Calculated properties

At the hybrid DFT (HSE06) level, a Ga dangling bond back-bonded to three N atoms near the interface of Si$_3$N$_4$ on the polar faces of Al$_{0.25}$Ga$_{0.75}$N (interface 1: metal-face Al$_{0.25}$Ga$_{0.75}$N(0001)/Si$_3$N$_4$, 0.6 Å into Al$_{0.25}$Ga$_{0.75}$N) (remark: one site in one model; the defect moves or rebonds away from this site; this method failed its lab check on Si and SiC) shows a +1/-1 CTL relative to the Al$_{0.25}$Ga$_{0.75}$N VBM of 2.66 eV, a trap depth below the Al$_{0.25}$Ga$_{0.75}$N conduction band edge, +1/-1 transition of 1.06 eV, a thermodynamic charge-state transition energy (+1/-1) measured from the valence band top of amorphous Si$_3$N$_4$ of 1.92 eV and a separation between the amorphous Si$_3$N$_4$ conduction-band edge and the +1/-1 trap level, E$_C$ − E$_t$ of 2.53 eV.